Sr2RhZrO6 (Fm-3m) by DFT-r2SCAN -> average partial charge on strontium by Bader partitioning 1.64 e, average partial charge on rhodium by Bader partitioning 1.68 e, average partial charge on zirconium by Bader partitioning 2.59 e, average partial charge on oxygen by Bader partitioning -1.26 e